Crystal, Symmetry, Case, Theory, Result
BaPt, P63/mmc, -, "PBEsol, harmonic", "lowest zone-centre optic phonon wavenumber calculated with PBEsol (negative when imaginary) 54 cm^-1; highest zone-centre vibrational frequency in PBEsol neglecting LO–TO splitting 151 cm^-1; min ωph(q) over cell-doubling q (PBEsol, < 0 if imaginary) 32 cm^-1; GGA-PBEsol frequency of the leading phonon instability (negative, 0 if absent) 0 cm^-1; PBEsol highest phonon frequency ω_max 154 cm^-1; average phonon frequency (PBEsol) 80 cm^-1"
"MoS2: monolayer MoS2 with 1 Mo, 1 O and 2 H added, structure ed7a9e", -, -, PBEsol, energy relative to the initial configuration -2.08 eV
beta-MoNi₄(121), -, no spin, r2SCAN, vacuum work function 5.0 eV
BaBr₄Zn, "Pbcn, orthorhombic", -, r2SCAN+rVV10, magnetic moment 0.0 μB/atom